DFT results

- Ni3Si [Pm-3m]: r2SCAN meta-GGA average DOS within approximately ±0.4 eV of the Fermi level 0.605 states/eV per atom
- InAl3PAs3 [Pmm2], Pb substituting for In, 1 in 4: DFT-LDA theoretical largest energy gap near the Fermi level 0.492 eV, theoretical energy of the lowest unoccupied state relative to the highest occupied state 0.000 eV